TiRh [P-6m2] by DFT (PBEsol) => lattice parameter along the a axis 2.866 Å, lattice parameter c 4.132 Å, density 8.518 g/cm^3, mean nearest-neighbor separation 2.647 Å, shortest Rh–X distance (X any atom) 2.647 Å [observed: TiRh (phase not stated): density 8.31 g/cm³]
ordered Mg0.5Cd0.5PbO2 [I4mm], +1.6% isotropic strain within the (001) plane by r2SCAN+rVV10 => lattice parameter along the a axis 5.852 Å, lattice parameter c 24.89 Å, density 7.189 g/cm^3, mean nearest-neighbor separation 2.194 Å, distance from lead to the closest atom in its first coordination shell 2.347 Å, d_max from Pb to its first coordination shell 2.360 Å
indium(III) nitride by DFT (PBEsol) => lattice parameter along the a axis 3.537 Å, lattice parameter c 5.714 Å, density 6.911 g/cm^3, mean nearest-neighbor separation 2.156 Å, distance from nitrogen to the closest atom in its first coordination shell 2.156 Å, d_max from N to its first coordination shell 2.165 Å [observed: a = 3.533, c = 5.693 Å (300 K), density 6.88 g/cm³]
LiCuAg6O4 [C2], -1% biaxial strain in the (010) plane by DFT (PBE) => lattice parameter along the a axis 8.461 Å, lattice parameter c 5.786 Å
GeSb2S4 [I-4m2] by rev-vdW-DF2 => lattice parameter along the a axis 5.473 Å, lattice parameter c 10.81 Å, density 4.559 g/cm^3, mean nearest-neighbor separation 2.708 Å, shortest Ge–X distance (X any atom) 2.680 Å
cadmoselite (cadmium selenide), +0.75% isotropic strain within the (0001) plane by DFT (PBEsol) => lattice parameter along the a axis 4.328 Å, lattice parameter c 6.965 Å, density 5.626 g/cm^3, mean nearest-neighbor separation 2.637 Å, distance from cadmium to the closest atom in its first coordination shell 2.637 Å, d_max from Cd to its first coordination shell 2.638 Å [observed: unstrained CdSe (P63mc): a = 6.05 Å, density 5.653 g/cm³]
MnTiO2Br2 [Pmm2], ε_[100] = -1%, uniaxial by rev-vdW-DF2 => lattice parameter along the a axis 3.408 Å, lattice parameter b 3.795 Å, lattice parameter c 8.612 Å, density 4.393 g/cm^3, mean nearest-neighbor separation 2.174 Å, distance from bromine to the closest atom in its first coordination shell 2.503 Å
ordered SrZr0.5Ti0.5O3 [I4/m], P = 6 GPa by DFT (PBE) => lattice parameter along the a axis 5.607 Å, lattice parameter c 8.080 Å, density 5.365 g/cm^3, mean nearest-neighbor separation 2.099 Å, distance from oxygen to the closest atom in its first coordination shell 1.961 Å, d_max from O to its first coordination shell 2.072 Å